Crystal; Space group; System; Method; Result
YPb₂TaO₆; Amm2; -; DFT (PBE); longest distance from Y to its first shell of neighbours 2.344 Å
ordered Y₃Sc₀.₅In₀.₅N₄; C2/m; ε_[100] = +1.5%, uniaxial; r2SCAN meta-GGA; "longest distance from Y to its first shell of neighbours 2.458 Å; mean transverse strain -0.283 %"
YGaAlN₃; Imm2; -; DFT (PBEsol); longest distance from Y to its first shell of neighbours 2.333 Å
YHfC₄; Pmmm; -; DFT (PBEsol); longest distance from Y to its first shell of neighbours 2.918 Å
NaY2CuS4; Cmcm; -; DFT (PBEsol); longest distance from Y to its first shell of neighbours 2.741 Å